First-principles data

Q: What does r2SCAN give for BaSrGa2Si2 (P-3m1)?
A: The plasma energy is 3.6 eV, the root mean square Fermi speed is 0.58 ×10⁶ m/s, the states of both spins at Fermi level is 0.37 per eV per atom, the electron phonon coupling lambda is 1.55, the transport electron phonon coupling is 1.43 and the phonon energy below which half of the transport coupling lies is 4.8 meV.

Task: estimate the r²SCAN+SOC result for p-type carriers in SrCd2As2 (P-3m1) (remark: The undoped crystal's own electrons and holes change the coefficient by 10 μV/K or more up to 10¹⁸ per cm³ at 900 K, and the second set's often at heavier doping and lower temperature too. Those values hang on the gap, and on giving electrons and holes the same relaxation time. r2SCAN usually makes a gap too narrow. HSE06 gives these bands a gap of 0.84 eV).
Answer: Seebeck coefficient at 600 K (doping 1e+18 per cm³) 520 μV/K, Seebeck coefficient at 600 K (doping 1e+19 per cm³) 332 μV/K, Seebeck coefficient at 600 K (doping 1e+20 per cm³) 172 μV/K and Seebeck coefficient at 600 K (doping 1e+21 per cm³) 68 μV/K

Q: What does r²SCAN+SOC give for negative charge carriers (e⁻) in SiOF2 (Pnna)?
A: The highest power factor over relaxation time (300 K) is 3.2 ×10¹⁰ W/(m K² s), the highest power factor over relaxation time (600 K) is 9.8 ×10¹⁰ W/(m K² s) and the highest power factor over relaxation time (900 K) is 17 ×10¹⁰ W/(m K² s).

Task: estimate the HSE06+SOC result for CaRh2Si2 (I4/mmm).
Answer: undoped Seebeck coefficient with scattering by density of states (300 K) 2 μV/K, undoped Seebeck coefficient with scattering by density of states (600 K) 4 μV/K and undoped Seebeck coefficient with scattering by density of states (900 K) 6 μV/K

Q: What does HSE06+SOC give for negative charge carriers (e⁻) in InGaTe3 (Cc)?
A: The Seebeck coefficient at 300 K (doping 1e+18 per cm³) is -480 μV/K, the Seebeck coefficient at 300 K (doping 1e+19 per cm³) is -288 μV/K, the Seebeck coefficient at 300 K (doping 1e+20 per cm³) is -125 μV/K and the Seebeck coefficient at 300 K (doping 1e+21 per cm³) is -42 μV/K.

Q: What does r2SCAN give for rhombohedral PrAlO3?
A: The highest phonon frequency is 770 cm-1, the mean phonon frequency is 384 cm-1, the Debye temperature of the mean phonon frequency is 737 K, the widest phonon gap is 7 cm-1, the zero point energy is 71.4 meV/atom and the isochoric specific heat at 298 K is 0.427 J/(g K).

Q: What does r2SCAN give for YPd2Ge2 (I4/mmm)?
A: The plasma energy (a) is 4.6 eV and the plasma energy (c) is 6.9 eV.

Task: estimate the r2SCAN result for Ba3Pb2(BO3)3Br (C2221).
Answer: strongest infrared line 1264 cm-1, strongest infrared line's intensity 1806 km/mol, total infrared intensity 13879 km/mol and highest polar longitudinal frequency 1311 cm-1

Task: estimate the r2SCAN result for rutile-type IrO2 (temp. 300 K).
Answer: cubic forces at classical thermal displacements percent of harmonic 10, four phonon percent of heat carrying phonons scattering 4 and tunnelling percent of conductivity 0.00

Task: estimate the r2SCAN result for BeGeAsP (Cc).
Answer: vibrational free energy (50 K) 56 meV/atom, vibrational free energy (100 K) 54 meV/atom, vibrational free energy (200 K) 43 meV/atom, vibrational free energy (298 K) 24 meV/atom, vibrational free energy (600 K) -74 meV/atom and vibrational free energy (1000 K) -259 meV/atom

Q: What does r2SCAN give for K3VO3S (P21/m)?
A: The strongest infrared line is 843 cm-1, the strongest infrared line's intensity is 800 km/mol, the total infrared intensity is 2950 km/mol and the highest polar longitudinal frequency is 926 cm-1.

Task: estimate the r2SCAN result for CuInSiS4 (I-4).
Answer: strongest Raman line 295 cm-1, strongest Raman line percent of area 59, strongest Raman line efficiency 4700 ×10⁻⁹ per cm per sr, total Raman efficiency 8000 ×10⁻⁹ per cm per sr and mean electronic permittivity 6.22